Simulation summary

Au4SnSiSb2 (Imma) by PBEsol => N(E) within ~0.4 eV of E$_F$ 0.410 states/eV per atom, max. Γ phonon freq. (computed cell) 243.9 cm⁻¹
Ba2HfSe4 (P21/m), neutral Hf vacancy, 28-atom cell by r2SCAN => mean radial shift ⟨Δr⟩ of the defect's first neighbours (negative if inward) -0.447 angstrom, largest displacement of a host atom 1.515 angstrom
Mn$_8$InCo$_{15}$Si$_8$ (F$\bar{4}$3m, No. 216) by r2SCAN+rVV10 => N(E) within ~0.4 eV of E$_F$ 0.290 states/eV per atom, spin polarisation of the electronic states near the Fermi level 44.81 %, maximum site-projected spin moment 3.325 μB
Au$_{14}$CuGe (Amm2, No. 38), neutral germanium antisite on the gold site (GeAu) (site 4 of 7), calculated in a cell of 32 atoms by OFR2 => N(E) within ~0.4 eV of E$_F$ 0.328 states/eV per atom
BaCu2Al (R-3m), (11-20) surface, 12.8 Å film by PBEsol => work function φ 3.19 eV
SbBO$_3$, titanium on the antimony site (TiSb) in a sheet, 1-in-6 replacement by r2SCAN+D3(BJ) => total magnetization of the cell 1 μB, maximum site-projected spin moment 0.643 μB
Ga$_3$N$_2$P (010) (Cmc2$_1$, No. 36), 8.8 Å thick layer by MACE-MPA-0 (machine-learned potential) => surface formation energy 0.77 J/m2
GeSeTe (P2$_1$/m, No. 11), free-standing 2D crystal, 2L by LDA => work function φ 4.80 eV
YPd$_2$Ga (Pnma, No. 62) by LDA => calculated energy band gap 0.00 eV
CsCl-type RhIn, hafnium on the rhodium site (HfRh), 1-in-16 replacement by r2SCAN+SOC (remark: doubtful: it includes the strain energy of another functional's geometry) => energy of substitution 1.44 eV
MnAu6Cd2 (C2/m) by PET-OMat-S (machine-learned potential) (remark: not the ground state) => formation enthalpy -0.14 eV atom⁻¹
Mg3ZnO4 (Cm), (010) surface, 4.9 Å film by HISS => calculated min. direct gap 4.809 eV